Calculated properties

| compound | symmetry | case | functional | remark | result |
|---|---|---|---|---|---|
| theta-aluminum(III) oxide | - | Hf_{Al}–V_{Al} complex, charge +1, spin 3/2, on the Al site with 4 O at a mean 1.77 Å and the Al site with 4 O at a mean 1.77 Å, about Cs symmetry, nucleus: Hf with 6 O at 1.98 to 2.16 Å, part of the defect, 3.41 Å from the atom with the most spin | DD-PBE0 on HSE06 geometries | the ground state is unsure; the isotropic part lacks core polarization | isotropic ¹⁷⁷Hf hyperfine coupling a -5.83 MHz; axial ¹⁷⁷Hf hyperfine coupling b (A∥ = a + 2b) 0.74 MHz |
| OH-functionalized amorphous InGaZnO₄ (6.9 groups/nm²) | - | reaction O-H* + InCp → O-In* + CpH (first ligand exchange), slab area 1.16 nm² per cell | r2SCAN+rVV10 | this method missed its lab check on barriers; a higher saddle may lie on the way; one patch of a glass that a learned potential made | activation barrier (from the adsorbed state) 0.80 eV; transition-state energy (relative to the separated reactants) -0.26 eV; reverse barrier (from the adsorbed products) 0.54 eV; overall barrier (largest rise from any state to a later one, desorption included) 0.83 eV |
| pre-reaction complex of the gas-phase protolysis Sn(CH₃O)₂(CH₃)₂ + CH₃OH → Sn(CH₃O)₃(CH₃) + CH₄ | - | 2S+1 = 1 | PW6B95-D3(BJ)//ωB97X-D3(BJ) | not checked against measurements | enthalpy at 298 K relative to the separated reactants -35.5 kJ/mol |
| Ga₂SSe (GaSe structure) bilayer, AbbA BaaB, layers ordered S-Ga-Ga-Se then Se-Ga-Ga-S going up | - | stacking order: bottom → top, anions: uppercase | rev-vdW-DF2 | not checked against measurements | valence band maximum relative to the vacuum above -6.035 eV; conduction band minimum relative to the vacuum above -4.408 eV |
| Ru(acac)3(ads) → Ru(acac)2(ads) + acac(ads) on NH-precovered Ru(0001) (5.7 NH/nm²) | - | 1.59 nm² cell, acac: acetylacetonate | harmonic transition-state theory on RPBE//rev-vdW-DF2 | the barrier may be far too high, as the path may not begin at the reactant's lowest pose; DFT didn't follow the whole path; may be too fast, as any rise to the separated fragments isn't counted; the reactant is unbound in this method, so this means little | log10 of the forward rate constant in s⁻¹ (200 °C) 1.8; log10 of the forward rate constant in s⁻¹ (300 °C) 3.6; log10 of the forward rate constant in s⁻¹ (400 °C) 4.8 |
| reaction Ta(N(CH3)2)5(NH)* → Ta(HN(CH3)2)(N(CH3)2)4N* on N-terminated ε-TaN(10-11) | - | - | harmonic transition-state theory on optB88-vdW//rev-vdW-DF2 | the same calculation in rev-vdW-DF2 missed its lab check on barriers; only an estimate, as no saddle converged | log10 of the forward rate constant in s⁻¹ (200 °C) 2.8; log10 of the forward rate constant in s⁻¹ (300 °C) 4.9; log10 of the forward rate constant in s⁻¹ (400 °C) 6.3; log10 of the backward rate constant in s⁻¹ (300 °C) 2.8 |
| C on Si's site near the interface of nitrided SiO2 on 4H-SiC(11-20) | - | 0.9 Å into the 4H-SiC from interface 1, at a site bonded to 1 C + 2 N + 1 O, Fermi level at the VBM of 4H-SiC, against graphite and Si | r2SCAN | one site in one model; not checked against measurements | formation energy (charge +1) 5.91 eV; formation energy (charge 0) 5.70 eV; formation energy (charge -1) 8.54 eV; formation energy (charge -2) 11.91 eV |
| elemental silicon-I | - | S_{Si}–Zn_{Si} complex, charge +1, spin 1/2, about Cs symmetry, nucleus: Si with 4 Si at 2.36 to 2.37 Å, 3.83 Å from the atom with the most spin, mean of 2 alike | DD-PBE0 on HSE06 geometries | probably depends on the cell's size; the isotropic part lacks core polarization | isotropic ²⁹Si hyperfine coupling a -6.73 MHz; axial ²⁹Si hyperfine coupling b (A∥ = a + 2b) -3.95 MHz |
| amorphous In-Ga-Zn oxide (In:Ga:Zn = 4:1:1) | - | In atom (bonded to 5 O; to 4 O without the defect; 3.39 Å from the defect) at interstitial H (charge -1; as a hydroxyl; nearest metals In at 2.6 Å, In at 2.6 Å, In at 2.7 Å, Ga at 3.1 Å and In at 3.1 Å) | LAK on r2SCAN geometries | such values missed their lab check, which had only other elements; a learned potential made the glass; metals trap two of the electrons, and in HSE06 such forms are almost never as stable as charge +1; includes a lasting rearrangement of the glass | quadrupole coupling C_Q of ¹¹⁵In 209 MHz |
| niobium trialuminide (NbAl₃) | I4/mmm | chlorine hopping between interstitial positions | PBEsol on rescaled r2SCAN geometries | not checked against measurements | migration barrier for diffusion within the (001) plane (without zero-point energy) 0.70 eV; migration barrier for diffusion within the (001) plane (with zero-point energy from r2SCAN) 0.69 eV |
| cobalt metal (Co) | P6₃/mmc | free-standing wire, 1.34 nm across and running along [0001],, 54 atoms per period | PBEsol | this method missed its lab check on elements' work functions | work function 4.61 eV |
| Ge atom inserted into amorphous SiOCN containing 11% H | - | cell average, taking the minimum-energy configuration from each cell | HSE06 on r2SCAN geometries | not checked against measurements; the glass is a bond-switching model | transition level above valence band (+2/0) 1.87 eV |